Computed values

We ran r²SCAN on the (010) surface of Au3GaSn in P21/m (6.3 Å film) (remark: doubtful) and found that its density of states within about 0.2 eV of the Fermi energy is 0.352 states/eV per atom. We ran PBEsol on AlCu2Pt(010) surface in C2/m, #12 (6.9 Å thick) (remark: doubtful) and found that its density of states within about 0.2 eV of the Fermi energy is 0.435 states/eV per atom. When the (110) surface of Ti3MoRh2 in P4/mmm (6.6 Å film) is calculated with HSE06, the density of states within about 0.2 eV of the Fermi energy is 0.668 states/eV per atom. We ran HISS on RuUB4(010) surface in Cmmm, #65 (4.7 Å thick) and found that its density of states within about 0.2 eV of the Fermi energy is 0.226 states/eV per atom.